{"formula": "amorphous InGaZnO4 of low density (5.24 g/cm³)", "case": "O atom (bonded to 3 In; 3.98 Å from the defect) at interstitial H (charge +1; as a hydroxyl; nearest metals Zn at 2.6 Å, Zn at 2.6 Å, In at 2.8 Å, In at 2.9 Å and Ga at 3.2 Å)", "xc": "r2SCAN", "remark": "not checked against measurements; a learned potential made the glass; without the cell's charged background, about 0.2 eV higher per unit of positive charge; with the core hole its sign may differ", "initial-state O 1s core-level shift (CLS) from the mean O binding energy in the defect-free film [eV]": -0.42, "O 1s binding energy shift without final-state effects, relative to the same atom in the absence of the defect [eV]": 0.05}
{"formula": "amorphous In-Ga-Zn oxide (In:Ga:Zn = 2:1:2)", "case": "O atom (neighbours Ga at 1.81 Å (which has 3 O), Zn at 1.97 Å (4 O), In at 2.10 Å (6 O); 3.04 Å from the defect) at an O vacancy (charge +1; the missing O was bonded to 1 In, 1 Ga and 1 Zn; nearest metals Ga at 1.8 Å, Zn at 1.9 Å, In at 2.4 Å, Zn at 3.3 Å and Zn at 3.4 Å)", "xc": "HSE06 on r²SCAN geometries", "remark": "not checked against measurements; a learned potential made the glass; this form is never the stable one in HSE06", "isotropic hyperfine interaction constant of the ¹⁷O nucleus [MHz]": -36.2, "¹⁷O hyperfine tensor eigenvalue closest to zero [MHz]": -26.2, "¹⁷O hyperfine principal value (intermediate in magnitude) [MHz]": -26.9, "largest-magnitude principal value of the ¹⁷O hyperfine tensor [MHz]": -55.6}
{"formula": "NH2/H-terminated Si(100)-(2×1) (one of each per dimer, all NH2 on the same side of the dimer row)", "case": "reacted Cl2 (split into Cl (on Si) and Cl (with no bond to the surface)), 0.85 nm⁻² coverage", "xc": "r²SCAN on r²SCAN+rVV10 geometries", "remark": "other products may be lower", "E_vac(with adsorbate) − E_vac(without adsorbate) [eV]": 0.66}
{"formula": "quartz (SiO2)", "sg": "P3_221, No. 154", "case": "As substituting for Si neighboring a H interstitial defect (As_Si–H_i), charge -1, spin 1/2, about C1 symmetry, nucleus: Si with 4 O at 1.60 to 1.63 Å, 3.04 Å from the atom with the most spin", "xc": "DD-PBE0 on HSE06 geometries", "remark": "this charge is never the stable one", "Voronoi spin population of the atom [electrons]": 0.001}
{"formula": "amorphous Al2O3 surface with an OH density of 7.2 nm⁻²", "case": "reaction O-H* + MoO2Br2 → O-MoO2Br* + HBr at a full inhibitor layer of aniline (bound by aniline + OH* → C6H6N* + H2O; 4.5 per nm²), slab cell with a surface area of 1.11 nm²", "xc": "rev-vdW-DF2//r²SCAN+rVV10", "remark": "not checked against measurements; one patch of a glass that a learned potential made; the slab has a lower form; the top may be a constrained point on the way into the layer", "ΔE_TS (vs. separated reactants) [eV]": 1.50, "ΔE_TS = E_TS(with inhibitor) − E_TS(without inhibitor), best site on each surface [eV]": 2.26}
{"formula": "outward hopping of F atoms at the Al-terminated (001) facet of θ-CuAl2", "case": "F coverage 1.4 nm⁻², lowest-energy subsurface site (depth ≤ 2.15 Å) → lowest-energy adsorption site", "xc": "rev-vdW-DF2", "remark": "not checked against measurements; run without spin, though it may be magnetic", "frequency factor at 300 °C [s⁻¹]": 1.1e+13}
{"formula": "gaseous SiClI3", "case": "name: chlorotriiodosilane", "xc": "r²SCAN-D4//ωB97X-D3(BJ)", "remark": "this method's mean absolute error is over its lab check's limit", "IP_vert [eV]": 8.98}
{"formula": "ZnO", "case": "As substituting for O (AsO), RTA solution at 300 K, charge-neutral centers with 1 unpaired electron, N_def = 1×10^20 cm^-3", "xc": "PBEsol (partly with r²SCAN force constants) + T-matrix and Boltzmann transport", "remark": "the same calculation in r2SCAN missed its lab check; leaves out scattering by the defect's spin or reorientation; sensitive to a small gap between the defect's levels", "phonon frequency at 50% cumulative lattice thermal conductivity [THz]": 2.6, "mean free path below which phonons carry 50% of the heat [nm]": 45}
{"formula": "Ni5Al3", "sg": "Cmmm, No. 65", "case": "Cl substituting for Ni (ClNi), Ni(2a) site, setting with a < b", "xc": "RPBE + defect scattering theory", "remark": "not checked against measurements", "isotropic average of the dilute-limit defect resistivity per at.% [μΩ cm per at.%]": 40.1}
{"formula": "gas-phase dissociation SiMe2(OMe) → SiMe2 + OCH3", "xc": "CCSD(T)//ωB97X-D3(BJ)", "remark": "not checked against measurements", "BDE(0 K) [eV]": 3.78}
{"formula": "the reaction NH3* + O* → NH2* + OH* on Co/Si-terminated CoSi2(110)", "xc": "optB88-vdW//rev-vdW-DF2", "remark": "not checked against measurements", "energy change of the surface reaction, each species adsorbed on its own [eV]": 0.36}
{"formula": "CoSi (3 0 1) surface", "sg": "P2_13, No. 198", "case": "outer planes as cut: Si/Si/Si2/Co at depths of 0.0/0.1/0.3/0.6 Å", "xc": "rev-vdW-DF2", "remark": "not checked against measurements", "E_surf (at mid-range chemical potentials) [J m⁻²]": 2.29, "E_surf (Si-poor limit) [J m⁻²]": 2.51, "E_surf (Si-rich limit) [J m⁻²]": 2.07}
{"formula": "CO adsorbed on W(110)", "xc": "detailed balance with unit sticking on RPBE//rev-vdW-DF2", "remark": "the same calculation in rev-vdW-DF2 missed its lab check on binding energies", "log10 of the desorption rate constant in s⁻¹ at 200 °C": 0.5, "log10 of the desorption rate constant in s⁻¹ at 300 °C": 3.2, "log10 of the desorption rate constant in s⁻¹ at 400 °C": 5.1}
{"formula": "Pca2₁ ZrO2 with 6.25% Ce on the cation sites", "case": "(001) thin film, in-plane biaxial strain +1%, one Zr30Ce2O64 quasirandom supercell, homogeneous ferroelectric switching with the path passing through the tetragonal polymorph", "xc": "r²SCAN+rVV10", "remark": "this method missed its lab check; real films switch at far lower fields", "E_c,int from the path's maximum slope, forward direction [MV/cm]": 8.4, "backward-switching intrinsic E_c, from the steepest gradient of the energy–polarization path [MV/cm]": 8.2}
{"formula": "rock salt AlN", "case": "unstrained", "xc": "r²SCAN+rVV10", "remark": "the same calculation in HSE06 missed its lab check", "calculated E_gap [eV]": 5.53}
{"formula": "amorphous In-Ga-Zn oxide (In:Ga:Zn = 3:1:1)", "case": "O atom (neighbours In at 2.01 Å (which has 5 O), In at 2.08 Å (6 O), In at 2.16 Å (5 O); 2.69 Å from the defect) at an O vacancy (charge +2; the missing O was bonded to 2 In and 2 Zn; nearest metals Zn at 2.2 Å, In at 2.4 Å, In at 2.5 Å, Zn at 2.7 Å and Ga at 3.4 Å)", "xc": "r²SCAN with half a core hole", "remark": "such values missed their lab check; a learned potential made the glass", "defect-induced shift of the same atom's O K-edge onset [eV]": -0.34, "shift in the center of gravity of the O K-edge absorption relative to the same atom without the defect [eV]": -0.08}